WMo2Rh6Zn (P21/m, monoclinic) by DFT-PBE → E_f -0.2 eV atom⁻¹
Mn2Cu4InSn (P4/mmm, tetragonal) by DFT-r2SCAN → atomic volume 15 A^3/atom
thiodithiazyl dichloride (P21, monoclinic) by r²SCAN+D4 → magnetization M 0.0 Bohr magnetons per atom
vacancy-ordered double perovskite cesium titanium(IV) bromide by r²SCAN+rVV10 → calculated band gap 1.8 eV [measured: band gap 1.8 eV (quasi-direct)]